| crystal | system | method | remark | result |
|---|---|---|---|---|
| surface reaction H2O(ads) + Cl(ads) → HCl(ads) + OH(ads) on Co/Si-terminated CoSi2(110) | - | optB88-vdW//rev-vdW-DF2 | the same calculation in rev-vdW-DF2 missed its lab check | E_act vs. separately adsorbed reactants 0.32 eV |
| elementary step cyclo[C(C(C)(CH3))CHCHC(CH2)CHCH]* + O* -> cyclo[C(C(C)(CH3))CHCC(CH2)CHCH]* + OH* on the Ru(0001) surface | - | rev-vdW-DF2 | this method missed its lab check | E_act vs. separately adsorbed reactants 1.80 eV |
| surface reaction PtCl2(CO)2(ads) + SiCl3(ads) → PtCl(CO)2(ads) + SiCl4(ads) on Si-terminated PtSi(011) (lattice parameters b < a < c) | - | RPBE//rev-vdW-DF2 | a pose with a barely broken bond is lower; further bonds break past the saddle | E_act vs. separately adsorbed reactants 0.75 eV |
| reaction Rh(acac)(CO)2* + O* → Rh(CH3C(O)CHC(CH2)O)(CO)2* + OH* on Rh(111) precovered with 7.6 O per nm² | 1.57 nm² cell, acac: acetylacetonate | r2SCAN+rVV10//rev-vdW-DF2 | the same calculation in rev-vdW-DF2 missed its lab check on clean surfaces' barriers; the layer rearranges into a higher form than its reference, and a lower one may exist; the search may have missed a lower arrangement of the layer; the slab's lower magnetic state isn't used | E_act vs. separately adsorbed reactants 0.90 eV |
| Al(CH3CH(CH2)CH3)3* + TiCl4* → Al(CH3CH(CH2)CH3)3Cl* + TiCl3* on the Al-terminated Al3Ti(110) surface | - | rev-vdW-DF2 | this method missed its lab check; the saddle is only one stage's, and another may be higher; DFT didn't follow the whole path | E_act vs. separately adsorbed reactants 1.37 eV |
| CH2CHCHCH2O* + O* → CH2CHCHCHO* + OH* step on the (211) surface of Ir | - | r2SCAN+rVV10//rev-vdW-DF2 | the same calculation in rev-vdW-DF2 missed its lab check | E_act vs. separately adsorbed reactants 2.38 eV |
| the reaction H2O* + Br* → HBr* + OH* on Mo(110) precovered with 6.2 Br per nm² | 1.12 nm² cell | optB88-vdW//rev-vdW-DF2 | the same calculation in rev-vdW-DF2 missed its lab check on clean surfaces' barriers; the barrier may be too high, as the path starts above the reactants' lowest state; the saddle is mainly another motion than the bond's breaking | E_act vs. separately adsorbed reactants 1.63 eV; reverse activation energy relative to the separately adsorbed products 0.59 eV; transition-state destabilization relative to the clean surface, both energies referenced to the gas (positive = less stable) 0.60 eV |
| N(CH3)3* + O* → CH3N(CH2)CH3* + OH* step on the (110) surface of W | - | optB88-vdW//rev-vdW-DF2 | the same calculation in rev-vdW-DF2 missed its lab check | E_act vs. separately adsorbed reactants 1.49 eV |
| hfac* + NH3* → Hhfac* + NH2* on Cu(111) | Hhfac: hexafluoroacetylacetone (enol), hfac: hexafluoroacetylacetonate | r2SCAN+rVV10//rev-vdW-DF2 | the same calculation in rev-vdW-DF2 missed its lab check; a lower minimum lies just before the saddle | E_act vs. separately adsorbed reactants 1.00 eV |
| the reaction TiBr2* + H* → TiBr* + HBr* on Al-terminated γ-TiAl(110) | - | RPBE//rev-vdW-DF2 | may include the slab's own magnetism | E_act vs. separately adsorbed reactants 2.35 eV |